Calculated properties

With optPBE-vdW, we obtain for the (10-10) Ti₂TaZn₆ surface (P6/mmm, No. 191) (12.6 Å film) (remark: doubtful: it includes the strain energy of another functional's geometry) a surface formation energy of 1.55 J/m². Calculations on Br at the S position (site 2 of 3) in γ-lithium thiophosphate (1 in 16) with DFT-HSE06 yield a lattice constant a of 7.693 Å, a unit-cell parameter b of 6.544 Å, a c lattice constant of 6.404 Å, an average distance from the impurity site to its closest neighbour of 2.395 Å and a per-atom volume change ΔV/V_0 of 2.435 %. With DFT-HSE06, we obtain for the (10-10) In₂AlAs₃ surface (P-3m1, No. 164) (16.9 Å film) (remark: doubtful: it includes the strain energy of another functional's geometry) a surface formation energy of 0.55 J/m². Calculations on layered hexagonal MgMoN₂ with MS1 (remark: doubtful: it includes the strain energy of another functional's geometry) yield an E_form of -0.90 eV/atom. With PET-MAD-S 1.6 (machine-learned potential), we obtain for Pd2SnP (Pnma) an E_form of -0.41 eV/atom. With DFT-r2SCAN, we obtain for Ca at the La position in LaZnSbS (R-3m, No. 166) (1 in 8) a lattice constant a of 4.582 Å, a c lattice constant of 35.65 Å, an avg. dopant–NN distance (4 neighbors) of 2.765 Å and a per-atom volume change ΔV/V_0 of 0.033 %. With HSEsol, we obtain for the (110) Cd₂SeTe surface (I-42d, No. 122) (6.7 Å film) an IP of 5.97 eV. Calculations on In at the Zn position (next to 2 Cu and 10 Zn) in CuZn₈ (I4/mmm, No. 139) (1 in 24) with DFT-HSE06 yield an electronic DOS in a window of about ±0.4 eV centered on the Fermi energy of 0.284 states/eV per atom. With DFT-r2SCAN, we obtain for a neutral W-on-Zr antisite in ZrWN2 (P-6m2) (32-atom cell) an electronic DOS in a window of about ±0.4 eV centered on the Fermi energy of 0.383 states/eV per atom. With DFT-PBEsol, we obtain for Au at the Cu position in a sheet of Cu₂SnCl₆ (1 in 8) an IP of 6.00 eV. With MACE-MPA-0 (machine-learned potential), we obtain for BaSrZnSeO6 (F-43m) an E_form of -1.89 eV/atom. Calculations on B substituting for S (site 2 of 2) in Y4CSeS2 (P2/m) (1 in 8) with DFT-r2SCAN yield an electronic DOS in a window of about ±0.4 eV centered on the Fermi energy of 0.248 states/eV per atom. With DFT-r2SCAN, we obtain for the (110) TaNb₂Mn₃ surface (P4/mmm, No. 123) (4.3 Å film) a magnetization M of 0.82 μB/atom. Calculations on Ni₂MoGe₃ (Pmc2₁, No. 26) with optB88-vdW yield an electronic DOS in a window of about ±0.4 eV centered on the Fermi energy of 0.329 states/eV per atom. Calculations on the (101) Ti₅AlPb₂ surface (I4/mcm, No. 140) (4.6 Å film) with WC yield a calculated energy band gap of 0.00 eV. Calculations on the (100) Zr₂N₂O surface (I4/mmm, No. 139) (10.0 Å film) with r²SCAN+rVV10 yield a calculated energy band gap of 2.41 eV. Calculations on a neutral La vacancy (site 1 of 2) in La3ScSn12 (P4/mmm) (32-atom cell, from the pure elements) with DFT-PBEsol (remark: doubtful) yield a defect formation energy of 2.85 eV. With DFT-r2SCAN, we obtain for the (11-20) surface of Co4PdNi (P3m1) (7.6 Å film) a surface formation energy of 2.12 J/m². With DFT-r2SCAN, we obtain for Ti₂Ga (Cmcm, No. 63) a calculated energy band gap of 0.00 eV. With SOGGA11, we obtain for a neutral In-on-Rh antisite in MnRh2In (P4/mmm) (under -1% of biaxial strain in the (001) plane, 32-atom cell) an electronic DOS in a window of about ±0.4 eV centered on the Fermi energy of 0.586 states/eV per atom, a spin polarisation in the vicinity of the Fermi level of 43.47 %, a total spin magnetic moment of the cell of 33.89 μ_B and a largest single-site spin moment (m_max) of 3.520 μ_B. Calculations on the (110) VMo₃ surface (Fm-3m, No. 225) (8.7 Å film) with HISS yield a vacuum work function of 4.72 eV. With DFT-r2SCAN, we obtain for Si substituting for Ge (site 1 of 2) in Al2Ge2O7 (P21/m) (1 in 8) an energy of substitution of -3.33 eV. Calculations on As at the O position (site 2 of 3) in Ca₃MgO₄ (Pmmm, No. 47) (1 in 16) with r²SCAN+D3(BJ) yield a total spin magnetic moment of the cell of 1 μ_B and a largest single-site spin moment (m_max) of 0.468 μ_B. Calculations on ZnPb₃Si₂ (Pn-3m, No. 224) with WC (remark: doubtful) yield an electronic DOS in a window of about ±0.4 eV centered on the Fermi energy of 0.508 states/eV per atom.